Calculated properties

Q: What does EAM (force field) give for cubic Ni₄ZrMg (No. 216)?
A: The polycrystalline Poisson's ratio ν (Hill average) is 0.323, the longitudinal sound speed in the polycrystalline material is 5.628 km/s, the transverse elastic wave velocity in the polycrystal is 2.875 km/s and the Θ_D (elastic) is 398.9 K.

Task: estimate the GGA-PBEsol result for monoclinic Al₂NiCoTi (No. 6) (1 + 1 superlattice).
Answer: total magnetic moment per atom 0.09 μB/atom

Task: estimate the evGW0@r2SCAN result for orthorhombic TaLaO₄ (No. 36).
Answer: calculated E_g 5.57 eV

Q: What does GGA-PBEsol give for Y3Ru2Zn (P4/mmm)?
A: The formation energy per atom is -0.33 eV atom⁻¹.

Q: What does LDA give for monoclinic CuNi₃ (No. 12)?
A: The calculated E_g is 0.00 eV.

Q: What does HSE give for orthorhombic W₄B₃C₃ (No. 38) (1 + 1 superlattice) (remark: doubtful: the cells may differ in a second way, such as a distortion that only some of them made, so their differences needn't come from the stated change)?
A: The density of states within about 0.4 eV of the Fermi energy is 0.282 states/eV per atom.

Q: What does vdW-DF-cx give for cubic Hf₄C (No. 221) (remark: doubtful: it includes the strain energy of another functional's geometry)?
A: The formation energy per atom is -0.28 eV atom⁻¹.

Q: What does HSE12s give for cubic Co₂LiSi (No. 225)?
A: The polycrystalline Poisson's ratio ν (Hill average) is 0.197, the longitudinal sound speed in the polycrystalline material is 7.785 km/s, the transverse elastic wave velocity in the polycrystal is 4.784 km/s and the Θ_D (elastic) is 738.7 K.